First-principles data

We ran ωB97M-V/SMD//B3LYP-D4 on the aqueous reaction of water with the SiO2 model cluster Si(OSiH3)2(OH)-OH that breaks the Si–O bond (associative reaction in pure water with 3 more waters included explicitly) (remark: this method missed its lab check) and found that its free energy of activation ΔG_act (25 °C, max. rise from reactants or any prior minimum) is 89.9 kJ mol⁻¹ and its decadic logarithm of the Eyring–Polanyi rate per bond in s⁻¹ at 25 °C in neat water is -3.0.
When the aqueous cleavage of the Si-Ge bond of Si(OH)3-Ge(GeH3)3 (a cluster model of SiGe) by water (3 further explicit waters, in pure water, an alternative to the lowest path found, associative path) is calculated with ωB97M-V/SMD//B3LYP-D4 (remark: this method missed its lab check; ωB97M-V's barriers for Ge and SiGe are far above those from measured etch rates), the free energy of activation ΔG_act (25 °C, max. rise from reactants or any prior minimum) is 67.2 kJ mol⁻¹.